First-principles data

Calculations on a lanthanum fluorosulfide(11-20) slab in P-6m2 (12.3 Å film) with PBEsol yield a VBM depth below vacuum of 5.10 eV.

Calculations on Ti<sub>4</sub>Mo in I4/m with HISS yield a density of states within about 0.2 eV of the Fermi energy of 1.029 states/eV per atom.

Calculations on Cu<sub>2</sub>HgGeS<sub>2</sub>Se<sub>2</sub> in C2 with HSE06 yield a calculated widest gap in the density of states around E<sub>F</sub> of 0.846 eV and a calculated energy separation between the highest filled and lowest empty states of 0.846 eV.

Calculations on a LaFeIrSi<sub>2</sub>(100) slab in I-4m2 (8.1 Å film) with PBEsol yield a specific surface energy of 2.01 J/m².